Calculated properties

Within transition-state theory on rev-vdW-DF2//r2SCAN+rVV10, the etch step (*O)SiF3 + CHF3(g) → *OCHF2 + SiF4(g) (CHF3 breaking the last Si-O back bond; once the site has reacted with 2 HF) on a-SiO₂ surface at a coverage of 4.1 F nm⁻² (at the Si that starts bonded to F at 1.56, F at 1.57, F at 1.57 and O at 1.60 Å, whose 1.60 Å bond breaks, 1.45 nm² cell) (remark: r2SCAN+rVV10 missed its lab check on barriers; a lower path may exist; one patch of a glass that a learned potential made; one site of one small amorphous model; the surface is metastable, as it has a lower form) is found to have a decadic logarithm of the barrier-crossing frequency per vacant site in s⁻¹ from the gas at 1 Torr and 25 °C of -44.9, a decadic logarithm of the barrier-crossing frequency per vacant site in s⁻¹ from the gas at 1 Torr and 250 °C of -25.2, a decadic logarithm of the barrier-crossing frequency per vacant site in s⁻¹ from the gas at 1 Torr and 600 °C of -14.5, a decadic logarithm of the barrier-crossing rate constant in s⁻¹ from the adsorbed state at 25 °C of -38.3, a decadic logarithm of the barrier-crossing rate constant in s⁻¹ from the adsorbed state at 250 °C of -17.2 and a decadic logarithm of the barrier-crossing rate constant in s⁻¹ from the adsorbed state at 600 °C of -5.9.
Within BEEF-vdW on rev-vdW-DF2 geometries, an ordered monolayer of the carboxylic acid C13H26O2 (R-COOH → RCOO* + ½ H2, R = dodecyl) on Ti(0001) (clean surface) (remark: not checked against measurements; r2SCAN+rVV10's magnetism here may be an artefact; a small difference, which magnifies errors; at one density or more, a carboxylate has bent over, and binds through its carbon too; at one density or more, without spin, though the layer may be magnetic) is found to have an energy change per molecule added on taking the packing density from 3.85 to 4.49 per nm² (negative if energy is released) of -4.2 eV and an energy change per molecule added on taking the packing density from 4.49 to 5.39 per nm² (negative if energy is released) of -1.7 eV.
Within r2SCAN+rVV10, the reaction Ge-Ge + H2 → Ge-H + H-Ge of one molecule with one Ge-Ge bond in amorphous GeSe (at one 2.65 Å bond picked for a low transition state, with the attacked Ge bonded to 2 Se and 2 Ge, and the leaving Ge to 2 Se and 2 Ge at angles of 92°, 114° and 116° to the bond) (remark: this method missed its lab check on reaction energies; a learned potential made the glass) is found to have a ΔrG at 25 °C and gas partial pressures of 1 bar each of 1.21 eV, a ΔrG at 400 °C and gas partial pressures of 1 bar each of 1.69 eV and a ΔrG at 900 °C and gas partial pressures of 1 bar each of 2.33 eV.
Within r2SCAN+rVV10, the reaction B-O + HBr → B-Br + H-O of one molecule with one B-O bond in borophosphosilicate glass (BPSG) with 3 B and 2 P atoms per 14 Si atoms (Si₂₈B₆P₄O₇₅ cell) (at one 1.35 Å bond picked as typical, with the attacked B bonded to 3 O, and the leaving O to 1 B and 1 Si at an angle of 142° to the bond) (remark: the glass is a bond-switching model; the highest of 2 saddles) is found to have a ZPE correction to the barrier measured from the separated reactants (free gas and empty glass) of 0.07 eV.
Substitutional K on the Al site in trigonal Al₃Ni₂ [P3̄m1, #164] (the lowest of the inequivalent sites) was studied in optB86b-vdW on r2SCAN geometries (remark: not checked against measurements), where its defect formation energy of dissolved K, chemical potentials fixed by bulk K and bulk Al equals 4.92 eV.
Within DD-r2SCAN, the complex formed by a Ga-on-As antisite defect and an interstitial H atom in zincblende gallium(III) arsenide [F4̄3m, #216] (net spin 0 μB at charge +1 and 1 μB at charge 0) (remark: the spin is unsure; such values missed their lab check) is found to have an effective vibrational quantum ħΩ at charge +1 along the generalized coordinate Q between charge states +1 and 0 of 10 meV, a relaxation energy in charge state 0, from the equilibrium geometry of charge state +1 of 0.39 eV, a S (q = 0, from the q = +1 geometry) of 20, an effective vibrational quantum ħΩ at charge 0 along the generalized coordinate Q between charge states +1 and 0 of 19 meV and an emission bandwidth at 0 K for electron capture by a center of charge +1 of 0.22 eV.
Within GGA-PBEsol, cubic palladium [Fm3̄m, #225] (in shear on (111) along [-1-12], other stresses relaxed) (remark: past the first instability in r2SCAN) is found to have a τ_true at shear strain γ = 10.5% of 4.62 GPa, a τ_true at shear strain γ = 14% of 6.15 GPa, a τ_true at shear strain γ = 17.5% of 7.34 GPa, a τ_true at shear strain γ = 21% of 8.08 GPa, a τ_true at shear strain γ = 24.5% of 8.36 GPa and a τ_true at shear strain γ = 28% of 8.37 GPa.
Within transition-state theory on r2SCAN+rVV10, the reaction SiCl3* → SiCl2* + Cl* (decomposition of an adsorbed fragment; the group's Cl moves to a surface Ge atom that is bonded to its site, and its Si atom bonds to a surface Ge atom that is bonded to its site) at neighbouring atoms of two dimers in one row (Ge-SiCl3 and Ge-Cl) on otherwise adsorbate-free Ge(001)-(2×1) (2.56 nm² cell) (remark: this method missed its lab check on barriers; a state with two lone dangling bonds may have a lower, spin-polarized form) is found to have a base-10 logarithm of the barrier-crossing rate constant in s⁻¹ at 300 °C of 3.8, a base-10 logarithm of the barrier-crossing rate constant in s⁻¹ at 400 °C of 5.1 and a base-10 logarithm of the barrier-crossing rate constant in s⁻¹ at 500 °C of 6.1.
Co(CO)₃(NO) on Si-terminated CoSi₂(111) with a preadsorbed N(CH₃)₂ density of 2.7 × 10¹⁴ cm⁻² (1.12 nm² cell) was studied in rev-vdW-DF2, where its internal Co-C bond length of the adsorbate equals 1.79 angstrom, its internal C-O bond length of the adsorbate equals 1.15 angstrom, its internal Co-N bond length of the adsorbate equals 1.66 angstrom and its internal N-O bond length of the adsorbate equals 1.16 angstrom.
Within r2SCAN-D4//ωB97X-D3(BJ), an intermediate of the gas-phase ligand exchange ScCp2Cl + AlCl3 → ScCpCl2 + AlCpCl2 (singlet, with both the old and the new bonds) (remark: not checked against measurements) is found to have a 298 K enthalpy referenced to the isolated reactants of -83.2 kJ/mol.
interstitial hydrogen near the interface between Si₂N₂O and Si(001) (0.8 Å into the amorphous Si2N2O from interface 1, bonded to 1 Si at charge +1, bonded to 1 Si at charge -1, Fermi level at the VBM of Si, against H2 molecules) was studied in r²SCAN (remark: one site in one model; includes a wider rearrangement of the stack; not checked against measurements), where its defect formation energy in charge state +1 equals -0.12 eV and its defect formation energy in charge state 0 equals 0.28 eV.
Within RPBE, Nb self-diffusion along the Σ5 (310)[001] symmetric tilt grain boundary in bcc Nb (remark: the same calculation in r2SCAN missed its lab check) is found to have a Nb vacancy migration energy along [001] of 0.17 eV, a Nb vacancy migration energy along [13̄0] of 0.17 eV and a self-interstitial migration barrier along [001] (Nb) of 0.02 eV.
Within r²SCAN, the complex formed by substitutional Zr on the La site and the O vacancy in hexagonal lanthana (charge +3, on the O site with 4 La at 2.37 to 2.45 Å) is found to have an avg. Bader charge (3 O sites, 1.9 Å from defect center) of -1.38 e, an avg. Bader charge (3 O sites, 3.1 Å from defect center) of -1.41 e, a q_Bader(La) for one atom 3.1 Å from the defect center of 2.08 e, an avg. Bader charge (2 La sites, 3.2 Å from defect center) of 2.08 e, an avg. Bader charge (3 O sites, 3.9 Å from defect center) of -1.43 e and an avg. Bader charge (2 La sites, 4.0 Å from defect center) of 2.10 e.
An In atom (bonded to 5 O; 3.74 Å from the defect) at an O vacancy holding one H (charge +1; as H on metal; the missing O was bonded to 2 In and 2 Ga; nearest metals Ga at 1.8 Å, In at 2.2 Å, Ga at 2.3 Å, In at 2.4 Å and Ga at 3.4 Å) in amorphous InGaO_x (In/Ga = 2/1) was studied in HSE06 on r2SCAN geometries (remark: such values missed their lab check, which had only other elements; a learned potential made the glass; the structure isn't a minimum in HSE06), where its ¹¹⁵In quadrupole coupling C_Q (eQV_zz/h) equals 146 MHz.
Within r²SCAN, an O atom (bonded to 3 In; 3.43 Å from the defect) at an O vacancy holding two H (charge +2; as one H on metal and a hydroxyl; the missing O was bonded to 2 In, 1 Ga and 1 Zn; nearest metals In at 2.2 Å, Zn at 2.2 Å, In at 2.3 Å, Ga at 2.3 Å and In at 3.4 Å) in amorphous In-Ga-Zn-O (In:Ga:Zn = 5:1:3) (remark: such values missed their lab check; a learned potential made the glass) is found to have a ¹⁷O quadrupolar coupling constant C_Q of 4.17 MHz and a quadrupolar asymmetry parameter ηQ of 0.27.
Within HSE06, Pd on Si's site in beta-Si3N4 [P63/m] (charge -2, spin 1, about Cs symmetry, nucleus: N with 3 Si at 1.73 to 1.77 Å, 3.11 Å from the atom with the most spin) is found to have a principal component of A(¹⁴N) with the smallest absolute value of 2.77 MHz, a ¹⁴N A-tensor eigenvalue of intermediate magnitude of 2.80 MHz, an A(¹⁴N) principal value (largest in magnitude) of 4.55 MHz and a core polarisation term of the ¹⁴N isotropic HFCC of -0.41 MHz.
O vacancy with 2 added H atoms near the amorphous ZrO₂/amorphous SiO₂ interface (0.3 Å into the amorphous ZrO2 from interface 1) was studied in HSE06 (remark: one site in one model), where its M_tot (spin) for charge state +2 equals 0.00 Bohr magnetons.
Within LAK on r2SCAN geometries, an O atom (bonded to 2 In and 1 Ga at 1.85 to 2.28 Å) in amorphous In-Ga-Zn-O (In:Ga:Zn = 3:2:1) (defect-free, quenched sample 6) (remark: such values missed their lab check; a learned potential made the glass) is found to have a ¹⁷O quadrupolar coupling constant C_Q of 4.82 MHz.
Within HSE06 on r2SCAN geometries, an O atom (bonded to 3 Ga; 3.10 Å from the defect) (the lower in coupling of 2 such) at interstitial H (charge -1; as H on metal; nearest metals Ga at 1.7 Å, Ga at 1.8 Å, Ga at 2.6 Å, Zn at 2.7 Å and In at 3.1 Å) in amorphous In-Ga-Zn-O (In:Ga:Zn = 1:4:1) (remark: such values missed their lab check; a learned potential made the glass; usually not the lowest form at this charge) is found to have a ¹⁷O quadrupolar coupling constant C_Q of 5.86 MHz.
Within r2SCAN on r2SCAN+rVV10 geometries, the reaction Na-O + H2 → Na-H + H-O of one molecule with one Na-O bond in amorphous Na₂Si₂O₅ network (at one 2.41 Å bond picked for a low transition state, with the attacked Na bonded to 4 O, and the leaving O to 1 Si and 4 Na at angles of 76°, 89°, 112° and 137° to the bond) (remark: the same calculation in r2SCAN+rVV10 missed its lab check on reaction energies; a learned potential made the glass; other bonds change too; the search is unsure in glasses with a metal) is found to have a reaction energy relative to the gas-phase molecule and the pristine glass (negative = exothermic) of 1.44 eV.
the loss of H⁺ from [Ce(C₄H₄O₆)(H₂O)₆]⁺ with uptake of H₂O, giving neutral [Ce(C₄H₄O₆)(OH)(H₂O)₆] in aqueous solution (ligand, in any protonation state: L-tartrate) was studied in PBE0-D3(BJ)/SMD//B3LYP-D4 with 12 explicit outer waters (remark: the same calculation in ωB97M-V/SMD missed its lab check; the method's mean absolute error on like measurements is 2.2 log units), where its acidity constant pK_a at 25 °C equals 5.5.
Within PBEsol on rescaled r2SCAN geometries, a free-standing 2.97 nm thick (110) film of OsAl [Pm-3m] (14 atomic layers, 300 K, current along [1-10]) (remark: not checked against measurements) is found to have a ballistic conductance normalised to width of 36.8 G₀/nm, a conductance per unit cross-section in the ballistic limit of 0.961 ×10¹⁵ S/m², a ballistic conductance per area normalized to the bulk value of 0.701 and a ratio of electrical conductivity to that of the bulk for a common constant relaxation time of 0.535.
The complex formed by substitutional Ge on the Si site and the C vacancy in 4H-silicon carbide [P6₃mc, #186] (on the hexagonal site of Si and the quasi-cubic site of C, net spin 1 μB at charge -1 and 0 μB at charge -2) was studied in r²SCAN (remark: this method missed its lab check), where its ε(2-/1-) − Ev equals 2.36 eV and its Ec − ε(2-/1-) equals 0.24 eV.
Within LAK on r2SCAN geometries, an O atom (bonded to 3 In and 1 Zn; 3.84 Å from the defect) at interstitial H (charge -1; as a hydroxyl; nearest metals Zn at 2.2 Å, In at 2.3 Å, In at 2.6 Å, In at 2.8 Å and In at 3.4 Å) in amorphous In-Zn oxide (In:Zn = 5:1) (remark: such values missed their lab check; a learned potential made the glass; it may ionize in a larger cell; metals trap two of the electrons, and in HSE06 such forms are almost never as stable as charge +1) is found to have a ¹⁷O quadrupolar coupling constant C_Q of -2.60 MHz.